Calculated properties

HSE06 on r2SCAN geometries gives an In atom (neighbours O at 2.06, 2.10, 2.18, 2.22 and 2.26 Å; nearest metal Zn at 3.11 Å; 4.61 Å from the defect) at an O vacancy (charge +1; the missing O was bonded to 3 In and 1 Zn; nearest metals Zn at 1.8 Å, In at 2.0 Å, In at 2.3 Å, In at 2.5 Å and Ga at 3.6 Å) in a-InGaZnO4 (remark: a learned potential made the glass; this form is never the stable one in HSE06) a s contribution to the local spin moment in the PAW sphere of 0.005 electrons, a p-projected spin density integrated over the atomic PAW sphere of 0.002 electrons and an on-site d spin population (PAW sphere) of 0.000 electrons.